Computed values

Task: estimate the HSE06 hybrid DFT result for LiCaFeF6 in P-31c.
Answer: calculated energy gap 5.4 eV